First-principles data

Task: estimate the r²SCAN on r²SCAN+rVV10 geometries result for the reaction Si-CH3 + H2S → Si-SH + CH4 of one molecule with one Si-CH3 bond in organosilica glass (SiCOH) with Si:CH3 = 3:1 (model composition Si30C10O55H30) (for the bond with the lowest-energy transition state found) (remark: barely checked against measurements; the glass is a bond-switching model; probably about 0.2 eV too low, to judge by coupled cluster on molecules).
Answer: activation barrier (from the molecule's lowest state beside the bond) 2.45 eV

Q: What does HSE06-D3(BJ)//r²SCAN+rVV10 with a ωB97M-V cluster correction give for the reaction C2H2(g) → C2H2* (addition to dangling bonds; one C atom bonds to each site) at the two atoms of one dimer (bare Si and bare Si) on 2×1-reconstructed Si(001) with all other surface sites terminated by Cl (lateral cell size 2.36 nm²) (remark: r2SCAN+rVV10 missed its lab check on barriers)?
A: The activation barrier (from the adsorbed state) is 0.00 eV, the transition-state energy (relative to the separated reactants) is -0.75 eV and the reverse barrier is 2.49 eV.

Task: estimate the r²SCAN+rVV10 result for the reaction S-H* + ZnEt2 → S-ZnEt* + C2H6 (first ligand exchange) on Ge(100)-(2×1), with one SH and one H on each dimer, and every SH on the same side of the row (1.28 nm² cell) (remark: this method missed its lab check on barriers).
Answer: activation barrier (from the adsorbed state) 0.50 eV, transition-state energy (relative to the separated reactants) -0.16 eV, reverse barrier (from the adsorbed products) 1.89 eV and overall barrier (largest rise from any state to a later one, desorption included) 0.50 eV

Task: estimate the HSE06-D3(BJ)//r²SCAN+rVV10 result for the reaction N-H* + Sn(iPr)(NMe2)3 → N-Sn(iPr)(NMe2)2* + HNMe2 (first ligand exchange) on β-Si3N4(0001) surface with 6.0 NH2/nm² and 6.0 NH/nm² (lateral cell size 1.50 nm²) (remark: r2SCAN+rVV10 missed its lab check on barriers).
Answer: activation barrier (from the adsorbed state) 1.12 eV, transition-state energy (relative to the separated reactants) 0.16 eV and reverse barrier (from the adsorbed products) 0.33 eV

Q: What does HSE06-D3(BJ)//r²SCAN+rVV10 give for the reaction SiCl3CH3(g) → SiCl2CH3* + Cl* (dissociative adsorption) at the two atoms of one dimer (bare Si and bare Si) on 3C-SiC(001)-2×1 with H on all other surface sites (lateral cell area of 1.52 nm²) (remark: r2SCAN+rVV10 missed its lab check on barriers)?
A: The activation barrier (from the adsorbed state) is 0.12 eV, the transition-state energy (relative to the separated reactants) is -0.67 eV, the reverse barrier is 2.56 eV and the overall barrier (largest rise from any state to a later one) is 0.12 eV.

Task: estimate the r²SCAN+rVV10 result for the reaction O-Ni(acac)* + H2O + H2O → O-Ni(OH)* + Hacac + H2O (co-reactant's ligand exchange; following O-H* + Ni(acac)2 → O-Ni(acac)* + Hacac; the grafted Ni is bonded to one O and one OH of the surface) on α-cristobalite SiO2(101) with 4.9 single silanols per nm² (1.63 nm² cell) (remark: this method missed its lab check on barriers; no saddle was found).
Answer: activation barrier (from the adsorbed state) 2.92 eV

Q: What does RPBE//r²SCAN+rVV10 give for the reaction PH2* → PH* + H* (decomposition of an adsorbed fragment; the group's H moves to a surface C atom that is two bonds from its site) at two neighbouring top atoms (C-PH2 and bare C) on otherwise H-terminated C(111) diamond surface (lateral cell size 0.88 nm²) (remark: r2SCAN+rVV10 missed its lab check on barriers)?
A: The activation barrier is 0.28 eV and the reverse barrier is 1.02 eV.

Task: estimate the HSE06-D3(BJ)//r²SCAN+rVV10 with a ωB97M-V cluster correction result for the etch step (*Ge)(*Si)(*SiH)GeH + H2O(g) → (*Ge)(*SiH)GeH(OH) + *SiH (H2O breaking the Ge-Si back bond) on hydrogen-passivated Si0.5Ge0.5(100)-2×1 surface with a single H bonded to every dimer atom (Ge bound before reaction to one H (1.54 Å), two Si (2.40 and 2.46 Å) and another Ge (2.44 Å), of which the 2.40 Å bond breaks, 1.22 nm² in-plane cell) (remark: r2SCAN+rVV10 missed its lab check on barriers; one random arrangement of the alloy).
Answer: activation barrier (from the adsorbed state) 2.02 eV, transition-state energy (relative to the separated reactants) 1.77 eV, reverse barrier 1.14 eV and overall barrier (largest rise from any state to a later one) 2.02 eV

Task: estimate the ωB97M-V//r²SCAN+rVV10 result for the ligand transfer F* + Zn(acac)2 → acac* + ZnF(acac), which hands acac to the added Al atom (originally bonded to 5 F) on α-AlF3(01-12) with one extra AlF3 formula unit (A = 1.92 nm² per surface cell) (remark: r2SCAN+rVV10 missed its lab check on barriers; a higher saddle may lie on the way; a lower path may exist; the barrier may be largely the molecule's release from another site; the products lie above the transition state; the saddle covers only part of the step).
Answer: activation barrier (from the adsorbed state) 1.67 eV and transition-state energy (relative to the separated reactants) -0.56 eV

Q: What does r²SCAN+rVV10 give for the reaction Ga-O + NH3 → Ga-NH2 + H-O of one molecule with one Ga-O bond in amorphous InGaZnO4 (at one 2 Å bond picked for a low transition state, with the attacked Ga bonded to 5 O, and the leaving O to 2 Ga and 2 In at angles of 93°, 100° and 121° to the bond) (remark: barely checked against measurements; a learned potential made the glass; other bonds change too; probably about 0.2 eV too low, to judge by coupled cluster on molecules; the search is unsure in glasses with a metal; includes the molecule's move from another atom, where it may react more easily; the attacked bond doesn't fully break)?
A: The activation barrier (from the molecule's lowest state beside the bond) is 1.13 eV.

Q: What does RPBE//r²SCAN+rVV10 give for the reaction O-H* + (O)2Ti(OiPr)2* → (O)3Ti(OiPr)* + iPrOH (later ligand exchange; following O-H* + Ti(OiPr)4 → O-Ti(OiPr)3* + iPrOH and then O-H* + O-Ti(OiPr)3* → (O)2Ti(OiPr)2* + iPrOH; the grafted Ti is bonded to two O and one OH of the surface) on (0001) surface of α-Al2O3, hydroxylated with 15.3 bridging OH per nm² (lateral cell size 1.37 nm²) (remark: r2SCAN+rVV10 missed its lab check on barriers)?
A: The activation barrier (largest rise from a minimum to a saddle) is 0.44 eV, the reverse barrier (from the adsorbed products) is 0.20 eV and the overall barrier (largest rise from any state to a later one, desorption included) is 0.44 eV.

Task: estimate the r²SCAN+rVV10 result for the reaction OH* → O* + H* (ligand's decomposition on a metal; following H2O → OH* + H) on Ta(110) clean surface (lateral cell area of 1.23 nm²) (remark: not checked against measurements).
Answer: activation barrier 0.75 eV and reverse barrier 2.41 eV

Q: What does rev-vdW-DF2 on r²SCAN+rVV10 geometries give for the reaction Se-Se + HBr → Se-Br + H-Se of one molecule with one Se-Se bond in vitreous GeSe2 (at one 2.34 Å bond picked for a low transition state and for a low product, with the attacked Se bonded to 1 Se and 1 Ge, and the leaving Se to 1 Se and 1 Ge at an angle of 101° to the bond) (remark: barely checked against measurements; a learned potential made the glass; other bonds change too; probably about 0.2 eV too low, to judge by coupled cluster on molecules; the highest of 2 saddles)?
A: The activation barrier (from the molecule's lowest state beside the bond) is 1.05 eV.

Task: estimate the HSE06-D3(BJ)//r²SCAN+rVV10 result for the reaction SbH3(g) → SbH2* + H* (dissociative adsorption; SbH2 goes to the Ga atom and H to the As atom) at two bonded surface atoms (bare Ga and bare As) on clean GaAs(110) surface (lateral cell area of 1.35 nm²) (remark: r2SCAN+rVV10 missed its lab check on barriers).
Answer: activation barrier (from the adsorbed state) 1.04 eV, transition-state energy (relative to the separated reactants) 0.15 eV and reverse barrier 0.76 eV

Q: What does HSE06-D3(BJ)//r²SCAN+rVV10 give for the etch step *TiF2 + HF(g) → *TiF2-F + H (on 1 F) (HF splitting its H-F bond; once the site has reacted with 2 HF) on anatase TiO2(001) without adsorbates (A = 1.28 nm² per surface cell) (remark: not checked against measurements; a barrierless path may exist; a higher saddle may lie on the way; a lower path may exist; the saddle may be that of another motion; the surface is metastable, as it has a lower form)?
A: The activation barrier (from the adsorbed state) is 1.33 eV and the transition-state energy (relative to the separated reactants) is 0.61 eV.

Task: estimate the rev-vdW-DF2 on r²SCAN+rVV10 geometries result for the reaction Si-H + H2S → Si-SH + H2 of one molecule with one Si-H bond in hydrogenated a-Si containing 10 atomic percent hydrogen (represented by H12Si108) (bond length 1.49 Å at one typical site, Si under attack bonded to 1 H and 3 Si, leaving H to 1 Si) (remark: barely checked against measurements; a learned potential made the glass; other bonds change too; probably about 0.2 eV too low, to judge by coupled cluster on molecules; includes the molecule's move from another atom, where it may react more easily).
Answer: activation barrier (from the molecule's lowest state beside the bond) 0.43 eV

Q: What does r²SCAN on r²SCAN+rVV10 geometries give for the reaction Zn-O + H2 → Zn-H + H-O of one molecule with one Zn-O bond in vitreous ZnSnO3 (one typical site: 1.99 Å bond, attacked Zn with 4 O neighbors, leaving O with 4 Zn neighbors, angles to the bond 90°, 109° and 113°) (remark: barely checked against measurements; a learned potential made the glass; other bonds change too; probably about 0.2 eV too low, to judge by coupled cluster on molecules; the search is unsure in glasses with a metal; reducing the cations instead may be far more favourable; includes the molecule's move from another atom, where it may react more easily; a higher saddle may lie on the way)?
A: The activation barrier (from the molecule's lowest state beside the bond) is 0.56 eV.

Q: What does rev-vdW-DF2//r²SCAN+rVV10 give for the reaction NH3(g) → NH2* + H* (dissociative adsorption; NH2 goes to the In rest atom and H to the In adatom) at an adatom and the nearest rest atom (bare In and bare In) on clean (2×2)-reconstructed InN(0001) with indium adatoms (lateral cell area of 1.30 nm²) (remark: r2SCAN+rVV10 missed its lab check on barriers; the path was followed in a higher electronic state)?
A: The activation barrier (from the adsorbed state) is 1.41 eV.

Task: estimate the r²SCAN+rVV10 result for the reaction NH3(g) + CH3* → NH2* + CH4(g) (exchange with a surface group; the molecule's H atom bonds to the surface group's C atom, and the rest of the molecule stays on the surface) at a surface Sc atom next to N on otherwise uncovered (10-10) surface of GaN (neighbouring N site occupied by H, cell area 1.32 nm²) (remark: not checked against measurements).
Answer: activation barrier (from the adsorbed state) 0.43 eV, transition-state energy (relative to the separated reactants) -1.32 eV and reverse barrier (from the adsorbed products) 1.06 eV

Task: estimate the r²SCAN on r²SCAN+rVV10 geometries result for the reaction Si-O + HF → Si-F + H-O of one molecule with one Si-O bond in amorphous Na2Si2O5 (at one 1.61 Å bond picked as typical, with the attacked Si bonded to 4 O, and the leaving O to 2 Si at an angle of 162° to the bond) (remark: barely checked against measurements; a learned potential made the glass; other bonds change too; probably about 0.2 eV too low, to judge by coupled cluster on molecules; the search is unsure in glasses with a metal; includes the molecule's move from another atom, where it may react more easily; leaves out any barrier to the bond's final parting; a higher saddle may lie on the way).
Answer: activation barrier (from the molecule's lowest state beside the bond) 0.98 eV